Computed values

Calculations on orthorhombic cesium lanthanum copper selenide CsLa₂CuSe₄ (Cmcm) with r2SCAN+rVV10 yield a single-axis rms displacement u_rms (Cs, 0 K) of 0.045 Å, a single-axis rms displacement u_rms (La, 0 K) of 0.037 Å, a single-axis rms displacement u_rms (Cu, 0 K) of 0.054 Å and a single-axis rms displacement u_rms (Se, 0 K) of 0.045 Å.